DFT results

When a gain peak (mostly the Si-H stretch of SiH bonded to three Si) in the infrared difference spectrum (after less before, reacting groups only, field normal to the surface, 20 cm-1 line width) of the step SiHCl3(g) → SiHCl2* + Cl* (at two neighbouring top atoms (bare Si and bare Si)) on otherwise H-passivated (111) surface of Si (cell area 1.2 nm²) is calculated with r²SCAN+rVV10 (remark: not checked against measurements; the product may have lower forms), the increase in infrared intensity per cell (equivalent single line of the same height) is 11 km/mol.
When a gain peak (mostly the O-H stretch of weakly hydrogen-bonded OH bonded to Si; the higher in wavenumber of 2 such) in the infrared difference spectrum (after less before, reacting groups only, field normal to the surface, 20 cm-1 line width) of the step O-MoOCl3* + H2O → O-MoOCl2(OH)* + HCl (earlier: MoOCl4 binds at O-H and loses Cl as HCl) on Q³ α-cristobalite SiO2(101) surface (4.9 SiOH nm⁻²) (cell area 1.6 nm²) is calculated with r²SCAN+rVV10 (remark: not checked against measurements; the product may have lower forms), the increase in infrared intensity per cell (equivalent single line of the same height) is 21 km/mol.
When a gain peak (mostly the rock of CH3 bonded to N; the lower in wavenumber of 2 such) in the infrared difference spectrum (after less before, reacting groups only, field normal to the surface, 20 cm-1 line width) of the step Hf(NEtMe)4 → Hf(NEtMe)3* + NEtMe* on p(2×2) buckled-dimer reconstruction of clean Ge(100) (cell area 1.3 nm²) is calculated with r²SCAN+rVV10 (remark: not checked against measurements; the product may have lower forms), the increase in infrared intensity per cell (equivalent single line of the same height) is 1.7 km/mol.
We ran r²SCAN+rVV10 on a gain peak (mostly the bend of CH bonded to two C and two Mo) in the infrared difference spectrum (after less before, reacting groups only, field normal to the surface, 20 cm-1 line width) of the step C5H5* → C5H4* + H* (earlier: Cp is adsorbed alone) on uncovered (110) face of molybdenum (cell area 1.1 nm²) (remark: not checked against measurements; the product may have lower forms) and found that its increase in infrared intensity per cell (equivalent single line of the same height) is 1.4 km/mol.